We ran r2SCAN+rVV10 on a single Y adatom on Al(100) and found that its nearest Al neighbor distance at the minimum-energy binding site is 2.91 Å, its vertical adatom height in the most favourable adsorption site, referenced to the clean surface's outermost atom is 2.00 Å and its absolute value of the Hirshfeld-projected spin moment on the adatom, most stable site is 0.00 Bohr magnetons.